Relaxed structures from a DFT study of these cases:
- an O vacancy with added N near the interface of amorphous SiO2 on amorphous InGaZnO4
- an O vacancy near the interface of amorphous SiO2 on amorphous InGaZnO4

They can include metastable forms and reference structures, such as a clean host or a free molecule. Learned potentials proposed many of the starting structures, and made any amorphous part.

A periodic cell (Ga20In20O150Si35Zn20), relaxed in r2SCAN:
245
Lattice="11 0 0 0 11 0 0 0 26.3236" pbc="T T T"
O 4.774 10.253 0.047
Si 9.32 10.022 0.14
O 7.629 9.916 0.173
O 6.732 1.844 0.399
O 9.761 0.487 0.518
O 1.532 7.422 0.492
Zn 8.84 2.095 0.611
O 4.649 3.689 0.561
Zn 0.435 5.719 0.585
Ga 6.298 0.109 0.742
O 2.168 2.461 0.692
O 2.127 10.4 0.772
In 5.393 5.747 0.906
O 9.529 5.973 0.985
O 6.585 7.45 1.171
O 9.976 8.953 1.199
Zn 3 3.819 1.945
In 8.576 7.497 1.904
Ga 0.893 8.603 1.904
In 1.923 0.946 2.154
O 9.016 3.184 2.191
O 1.041 4.643 2.177
O 6.101 10.752 2.512
O 4.298 5.333 2.659
Zn 4.691 9.303 2.698
O 2.704 8.369 2.818
Ga 10.674 3.514 2.861
O 10.964 7.365 3.091
O 0.751 10.15 3.084
O 5.997 2.791 3.207
O 0.426 1.904 3.263
O 3.547 10.849 3.278
O 3.122 2.478 3.408
Zn 7.851 2.436 3.499
Zn 3.696 6.92 3.677
O 8.128 8.493 3.685
Ga 5.549 4.469 3.789
O 7.013 5.584 3.918
Zn 0.768 5.763 3.875
Zn 7.423 10.255 3.903
In 5.015 1.151 4.026
Ga 2.28 9.77 4.096
O 8.578 0.814 4.316
O 5.111 8.175 4.288
In 10.645 0.444 4.529
O 10.399 4.352 4.552
In 9.93 8.099 4.761
O 2.438 6.022 4.879
Zn 6.811 7.343 4.914
Ga 2.51 2.199 5.132
O 1.749 0.513 5.277
In 8.462 4.87 5.321
O 6.182 10.861 5.322
O 4.753 4.531 5.46
O 7.338 3.093 5.638
O 2.588 8.969 5.713
O 10.59 9.747 5.72
O 4.185 1.829 5.909
O 8.594 6.88 5.868
Zn 5.027 9.295 6.002
O 0.169 6.937 6.083
Ga 1.917 7.346 6.178
O 1.832 3.512 6.286
In 7.856 1.139 6.419
O 10.289 1.589 6.438
Ga 3.162 4.906 6.366
Zn 10.881 3.536 6.63
Ga 5.676 3.509 6.735
O 6.214 7.932 6.931
In 1.931 10.538 7.141
O 9.429 4.72 7.303
O 2.912 6.439 7.414
Ga 9.948 6.601 7.48
O 8.279 10.46 7.513
O 10.886 0.796 7.552
O 6.06 1.825 7.624
Zn 10.166 9.729 7.648
O 4.174 10.148 7.568
Ga 4.417 0.974 7.659
O 6.546 4.926 7.676
O 3.931 3.897 7.9
Ga 7.518 8.829 7.878
O 2.643 1.222 8.241
O 9.167 8.065 8.309
Zn 5.674 6.663 8.395
O 1.079 9.115 8.354
O 8.417 2.242 8.45
Ga 2.33 2.998 8.512
Ga 7.943 4.069 8.582
O 0.484 3.281 8.796
O 0.334 6.217 8.77
Zn 10.114 1.66 9.208
Ga 6.73 1.546 9.431
In 2.208 7.053 9.36
O 4.261 7.685 9.457
O 6.79 9.17 9.555
O 4.989 0.763 9.717
Ga 10.76 4.757 9.693
Zn 4.791 4.188 9.793
In 4.734 9.651 9.752
O 6.575 3.371 9.938
O 8.915 4.922 9.93
Zn 1.042 9.773 10.203
O 3.137 3.063 10.257
O 6.267 6.203 10.406
O 10.503 10.977 10.375
O 3.444 5.613 10.568
In 8.433 9.774 10.715
O 7.691 0.811 10.845
O 2.898 10.21 10.886
In 3.299 1.212 11.123
O 1.403 8.065 11.124
Ga 7.918 5.924 11.189
O 9.816 2.613 11.333
O 0.547 5.028 11.342
Ga 4.74 6.772 11.304
Zn 2.366 4.298 11.539
O 9.053 7.287 11.642
In 7.736 2.773 11.78
Ga 10.743 1.089 11.899
O 4.78 8.521 12.047
O 1.407 1.807 12.05
O 5.706 2.513 12.367
In 0.164 6.932 12.368
Zn 10.577 3.914 12.635
O 7.596 4.72 12.573
O 7.582 9.517 12.641
In 2.755 8.961 12.791
O 4.572 5.775 13.084
O 3.651 1.143 13.222
O 9.968 10.99 13.176
O 2.196 6.922 13.436
Zn 8.528 7.981 13.433
Zn 7.95 0.249 13.459
O 2.467 4.238 13.486
Ga 5.807 9.239 13.495
Si 5.181 1.572 13.615
O 5.995 0.158 13.688
O 10.249 5.536 13.678
O 10.419 8.409 13.7
O 1.386 10.205 13.738
O 8.261 2.103 13.922
In 5.974 4.303 13.905
Si 3.135 5.686 13.923
In 1.975 2.174 14.085
O 10.845 2.656 14.1
Si 10.852 9.915 14.086
O 6.772 7.861 14.387
O 4.136 9.241 14.529
O 5.228 2.596 14.838
Si 9.45 2.57 14.948
Si 9.765 5.482 15.219
O 9.065 4.048 15.492
O 6.361 5.42 15.521
O 3.445 5.681 15.509
O 8.702 6.683 15.508
Si 7.058 6.826 15.632
O 10.331 10.134 15.608
O 2.1 2.141 16.063
O 0.07 5.64 16.145
Si 4.077 9.754 16.086
O 9.677 1.598 16.21
O 5.398 10.652 16.299
O 2.766 10.616 16.458
Si 9.498 0.049 16.641
O 7.908 10.758 16.556
Si 3.626 5.153 17.036
O 6.641 7.523 17.026
O 4.453 3.789 17.087
O 4.194 8.535 17.131
Si 2.507 1.071 17.171
Si 6.527 0.217 17.285
O 6.37 1.823 17.413
Si 0.607 5.5 17.649
O 2.131 4.963 17.655
Si 5.258 7.569 17.874
O 3.845 1.457 18.016
Si 5.021 2.567 17.95
O 4.477 6.168 17.97
O 10.019 10.761 18.132
O 1.336 0.965 18.278
O 0.576 6.993 18.288
O 10.618 4.53 18.497
O 6.427 10.586 18.775
Si 10.961 0.708 19.051
O 10.084 2.051 19.285
O 5.735 8.108 19.334
O 5.414 3.114 19.43
O 2.606 8.101 19.633
Si 1.161 7.37 19.734
Si 10.357 3.56 19.764
Si 5.859 9.624 19.932
O 3.142 3.991 20.394
O 4.336 9.966 20.389
O 0.281 0.011 20.463
O 0.164 8.375 20.516
O 1.35 6.004 20.567
O 0.674 3.485 20.684
Si 4.719 3.848 20.67
O 9.13 4.106 20.697
O 5.263 5.362 20.88
Si 3.329 8.817 20.904
Si 1.799 4.547 21.074
Si 0.601 9.708 21.345
O 6.745 9.755 21.268
O 2.167 9.562 21.745
O 4.052 7.649 21.781
O 4.954 2.997 22.025
Si 5.025 6.397 22.097
Si 8.826 3.94 22.278
O 6.495 6.945 22.436
O 7.535 3.011 22.514
O 1.964 4.672 22.667
O 10.807 9.818 22.724
Si 6.744 10.337 22.799
O 6.067 0.806 22.855
O 8.911 8.012 22.885
Si 6.106 2.403 22.985
O 10.155 3.377 23.001
O 8.545 5.377 23.045
O 8.316 10.574 23.157
Si 7.86 6.855 23.252
O 4.399 5.542 23.355
Si 9.435 9.454 23.447
O 6.055 9.337 23.84
Si 2.94 5.023 23.888
O 5.785 2.847 24.511
Si 10.578 3.372 24.571
O 2.346 6.307 24.693
O 0.76 2.292 24.785
O 2.986 3.658 24.773
O 7.572 6.887 24.857
O 9.737 9.403 25.024
O 3.026 0.88 25.09
O 2.847 9.037 25.056
O 10.908 4.864 25.167
O 9.15 3.09 25.329
Si 2.268 2.319 25.4
In 8.709 5.2 25.62
In 6.156 8.419 25.641
Si 2.739 7.527 25.688
Si 3.176 10.432 25.869
Si 5.955 3.159 26.086
O 4.287 7.219 26.171
O 6.882 4.5 26.31
